At the GW (G₀W₀@HSE06) level, rhombohedral C2InKO6 (#148) shows a calculated direct band gap of 7.820 eV.

According to r2SCAN, BeZnGe2N4 (I-4) has a wavenumber of the lowest-lying optical phonon at the Brillouin zone centre (negative if imaginary) of 201.9 1/cm, a Tr(κL)/3 at room temperature of 49.77 W/(m·K), a κph(300 K) perpendicular to the c axis of 47.17 W/(m·K), a lattice thermal conductivity κL along c at room temperature of 54.97 W/(m·K) and a mean phonon thermal conductivity κph at room temperature, excluding phonon-isotope scattering of 59.20 W/(m·K).